{"formula": "triclinic Sn6AuPtGe2", "sg": "P1", "xc": "DFT-PBEsol", "avg. distance from Ge to its 4 NNs [Å]": 2.771}
{"formula": "ScInSiGeO7", "sg": "P1", "xc": "DFT-PBE", "remark": "doubtful", "avg. distance from Ge to its 4 NNs [Å]": 1.764}